DFT results

Within r²SCAN+rVV10, the short-circuited Mo(110)/Pca2_1-ZrO₂(001)/Mo(110) heterostructure (8 cation planes thick, bcc Mo strained to fit the film, abrupt single-domain model, polarization counted from cubic fluorite, with 1 O removed for each outermost cation at its top interface, polarized away from the top interface, planes counted from the interface that the polarization points away from) (remark: not checked against measurements) is found to have an out-of-plane polar off-centering of cations relative to anions in cation plane 2 of 0.28 Å, an out-of-plane polar off-centering of cations relative to anions in cation plane 3 of 0.29 Å, an out-of-plane polar off-centering of cations relative to anions in cation plane 4 of 0.30 Å, an out-of-plane polar off-centering of cations relative to anions in cation plane 5 of 0.30 Å, an out-of-plane polar off-centering of cations relative to anions in cation plane 6 of 0.30 Å and an out-of-plane polar off-centering of cations relative to anions in cation plane 7 of 0.30 Å.